Calculated properties

amorphous indium-gallium oxide (1:2 In:Ga), O atom (bonded to 2 In and 1 Ga; 3.75 Å from the defect) at an O vacancy holding one H (charge +1; as H on metal; the missing O was bonded to 2 Ga; nearest metals Ga at 1.8 Å, Ga at 2.0 Å, Ga at 2.7 Å, In at 3.3 Å and In at 3.6 Å) | LAK on r2SCAN geometries (remark: such values missed their lab check; a learned potential made the glass) | ¹⁷O quadrupole coupling constant (C_Q): 4.97 MHz